When polar orthorhombic (Pca21) HfO2 with La on 6.25% of the cation sites and Ta on 6.25% of the cation sites (0% biaxial strain relative to the polar phase's (001) plane, lowest-energy orientation for this phase, one Hf28La2Ta2O64 SQS cell) is calculated with PBEsol (remark: not checked against measurements), the energy relative to the polar orthorhombic Pca2_1 film is 0.0 meV per formula unit.

We ran HSE06 on r2SCAN+rVV10 geometries on monoclinic (P21/c) ZrO2 with N on 3.12% of the anion sites and compensating vacancies on 1.56% of the O sites (clamped to the polar phase's (001) plane at +2% biaxial strain, in its own lowest orientation, Zr32O61N2 cell) (remark: not checked against measurements) and found that its energy relative to the polar orthorhombic Pca2_1 film is -106.8 meV per formula unit.

When Y-Ta co-doped m-HfO2 (P21/c), 6.25 cat% Y and 6.25 cat% Ta (-2% biaxial strain relative to the polar phase's (001) plane, lowest-energy orientation for this phase, one Hf28Y2Ta2O64 SQS cell) is calculated with LDA (remark: not checked against measurements), the energy relative to the polar orthorhombic Pca2_1 film is -32.0 meV per formula unit.

When HfO2 (polar orthorhombic Pca2₁) doped with Sc on 6.25% of the cation sublattice and charge-balanced by vacancies on 1.56% of O sites (-3% biaxial strain relative to the polar phase's (111) plane, lowest-energy orientation for this phase, one Hf30Sc2O63 SQS cell) is calculated with LDA (remark: not checked against measurements), the energy relative to the polar orthorhombic Pca2_1 film is -1.5 meV per formula unit.

When antipolar orthorhombic (Pbca) HfO2 with Lu on 6.25% of the cation sites and compensating vacancies on 1.56% of the O sites (clamped to the polar phase's (001) plane at 0% biaxial strain, in its own lowest orientation, one quasi-random Hf30Lu2O63 cell) is calculated with PBEsol (remark: not checked against measurements), the energy relative to the polar orthorhombic Pca2_1 film is -11.1 meV per formula unit.

When the P21/c monoclinic phase of Hf0.5Zr0.5O2 with Ba dopants at 3.12% of cation sites and charge-neutralizing O vacancies at 1.56% of sites (+3% biaxial strain relative to the polar phase's (001) plane, lowest-energy orientation for this phase, one Zr16Hf15BaO63 SQS cell) is calculated with LDA (remark: not checked against measurements), the energy relative to the polar orthorhombic Pca2_1 film is -89.4 meV per formula unit.

We ran r2SCAN on tetragonal (P42/nmc) HfO2:Er with Er at a cation-site fraction of 6.25% and compensating V_O at an O-site fraction of 1.56% (0% biaxial strain relative to the polar phase's (111) plane, lowest-energy orientation for this phase, one Hf30Er2O63 SQS cell) (remark: the same calculation in r2SCAN+rVV10 missed its lab check; the tetragonal cell is distorted, and is tetragonal only on average) and found that its energy relative to the polar orthorhombic Pca2_1 film is 42.5 meV per formula unit.

We ran LDA on tetragonal Hf0.5Zr0.5O2 (P42/nmc) (-1% biaxial strain relative to the polar phase's (011) plane, lowest-energy orientation for this phase, one Hf16Zr16O64 SQS cell) (remark: the same calculation in r2SCAN+rVV10 missed its lab check) and found that its energy relative to the polar orthorhombic Pca2_1 film is 37.1 meV per formula unit.